crystal & space group & system & functional & result & experimental value \\
\hline
MoS$_2$ (molybdenum disulphide) & - & nanosheet, -0.8% in-plane uniaxial strain perpendicular to the shortest lattice vector & GGA-PBE & lowest zone-center optical phonon frequency (negative if imaginary) 276.3 1/cm & - \\
AlN (aluminum nitride) & - & +1.2% strain applied along the [0001] axis & GGA-PBEsol & lowest zone-center optical phonon frequency (negative if imaginary) 232.5 1/cm; direction-averaged optical dielectric constant 4.582; n$_{avg}$ (long-wavelength limit, mean over directions) 2.141; birefringence (n$_e$ − n$_o$) 0.058 & unstrained AlN (P63mc): electronic permittivity 4.6; unstrained AlN (wurtzite, P63mc): refractive index 2.15 (300 K, infrared) \\
In3GaTe4 & Pm & - & PBE+D3(BJ) & lowest zone-center optical phonon frequency (negative if imaginary) 35.00 1/cm & - \\
SbBN$_2$ & Pmma & - & rVV10 & lowest zone-center optical phonon frequency (negative if imaginary) -114.7 1/cm & - \\
SnSiSSe3 & - & sheet, on the lattice of SnGeSSe3 & r²SCAN & lowest zone-center optical phonon frequency (negative if imaginary) 92.92 1/cm & - \\
SnTiCa$_2$O$_6$ & Pmm2 & - & GGA-PBE & lowest zone-center optical phonon frequency (negative if imaginary) 53.55 1/cm; direction-averaged optical dielectric constant 4.557; n$_{avg}$ (long-wavelength limit, mean over directions) 2.135 & - \\
ZnMgO$_2$ & P3m1 & [1$\bar{1}$00]–[11$\bar{2}$0] shear strain: +4.5% & r²SCAN & lowest zone-center optical phonon frequency (negative if imaginary) 130.7 1/cm & - \\
α-sodium aluminate & - & - & LDA & lowest zone-center optical phonon frequency (negative if imaginary) 211.9 1/cm; direction-averaged optical dielectric constant 2.944; n$_{avg}$ (long-wavelength limit, mean over directions) 1.716; birefringence (n$_e$ − n$_o$) -0.058 & NaAlO2 (Pna21): refractive index 1.566 (at 589 nm) \\
ZnCdMn$_2$ & P4/mmm & - & PET-OMat-S (machine-learned potential) & lowest zone-center optical phonon frequency (negative if imaginary) 98.84 1/cm & - \\
ZnMgSe$_2$ & P3m1 & - & MACE-MPA-0 (machine-learned potential) & lowest zone-center optical phonon frequency (negative if imaginary) 51.84 1/cm & - \\
Co$_5$RuTaNb & Pmm2 & - & MACE-MPA-0 (machine-learned potential) & lowest zone-center optical phonon frequency (negative if imaginary) 104.8 1/cm & - \\
TiS$_2$ (titanium disulfide) & P$\bar{3}$m1 & - & PBE+D3(BJ) & lowest zone-center optical phonon frequency (negative if imaginary) 170.6 1/cm & - \\
zinc-blende ZnSe & F-43m & +1.5% biaxial strain in the (001) plane & GGA-PBEsol & lowest zone-center optical phonon frequency (negative if imaginary) 204.4 1/cm & - \\
GaAl$_3$As$_3$Bi & R3m & - & LDA & lowest zone-center optical phonon frequency (negative if imaginary) 36.42 1/cm & - \\
NbRuBa$_2$O$_6$ & Pmmm & - & SevenNet-0 (machine-learned potential) & lowest zone-center optical phonon frequency (negative if imaginary) 79.81 1/cm & - \\
PtZrS$_2$Se$_2$ & - & nanosheet, biaxially strained in plane by -0.75% & PET-OMat-S (machine-learned potential) & lowest zone-center optical phonon frequency (negative if imaginary) 62.09 1/cm & - \\